Computed values

[r²SCAN on HSE06 geometries] α-Al2O3 (R-3c), Be on Al's site, charge 0, spin 1/2, about C1 symmetry, nucleus: Al with 6 O at 1.82 to 1.97 Å, 1.87 Å from the atom with the most spin (remark: the isotropic part lacks core polarization): isotropic ²⁷Al HFCC = -23.0 MHz, b(²⁷Al) = (A_∥ − A_iso)/2 = 0.93 MHz